gas-phase addition W((CH3)3CN)2(N(CH3)2)2 + H2 → WH((CH3)3CNH)((CH3)3CN)(N(CH3)2)2 by ωB97M-V//ωB97X-D3(BJ) (remark: not checked against measurements) => Δ‡H at 298 K (singlet PES, referenced to separated reactants) 151.7 kJ/mol
gas-phase ligand exchange between Nb(C2H5)F4 and Zn(C2H5)2 to form Nb(C2H5)2F3 and Zn(C2H5)F by PBE0-D3(BJ)//ωB97X-D3(BJ) (remark: not checked against measurements; the saddle lies below the separated products) => Δ‡H at 298 K (singlet PES, referenced to separated reactants) -5.6 kJ/mol
the gas-phase protolysis NbF2I3 + HI → NbFI4 + HF by CCSD(T)//ωB97X-D3(BJ) (remark: the same calculation in ωB97M-V missed its lab check on activation energies; its basis overbinds saddles with such heavy atoms, so the barrier is probably too low) => Δ‡H at 298 K (singlet PES, referenced to separated reactants) 46.9 kJ/mol
gas-phase reaction MoO2Br2 + Si(NH2)4 → MoO2(NH2)Br + SiBr(NH2)3, second reactant: a molecular model of an amino group; surface modeled: silicon nitride by PW6B95-D3(BJ)//ωB97X-D3(BJ) (ωB97X-V for some structures) (remark: not checked against measurements; the saddle lies below the separated products; another of the model's groups binds in the highest saddle, which may lie too low; a lower saddle may exist) => Δ‡H at 298 K (singlet PES, referenced to separated reactants) -11.6 kJ/mol
gas-phase ligand exchange between RhCl3 and SiH(CH3)3 to form RhHCl2 and SiCl(CH3)3 by PBE0-D3(BJ)//ωB97X-D3(BJ) (remark: not checked against measurements; a ground state's spin is unsure) => activation enthalpy at 298 K relative to the separated reactants on the triplet surface -96.5 kJ/mol
protonolysis reaction Hf(CH3O)(NH2)3(g) + NH3(g) → Hf(NH2)4(g) + CH3OH(g) by r2SCAN-D4//ωB97X-D3(BJ) (remark: the same calculation in ωB97M-V missed its lab check on activation energies; the saddle lies below the separated products) => Δ‡H at 298 K (singlet PES, referenced to separated reactants) 28.1 kJ/mol
insertion reaction SiHCl3 + SiHCl → SiHCl2SiHCl2 in the gas phase by ωB97M-V//ωB97X-D3(BJ) (remark: this method missed its lab check on activation energies) => Δ‡H at 298 K (singlet PES, referenced to separated reactants) 10.1 kJ/mol
the gas-phase protolysis SiHCl3 + CH3SH → SiCl3SCH3 + H2 by CCSD(T)//ωB97X-D3(BJ) (remark: the same calculation in ωB97M-V missed its lab check on activation energies) => Δ‡H at 298 K (singlet PES, referenced to separated reactants) 191.1 kJ/mol